DFT results

PbGe14Si (space group P3m1) by r2SCAN+rVV10 => DOS within ~0.4 eV of EF 0.096 states/eV per atom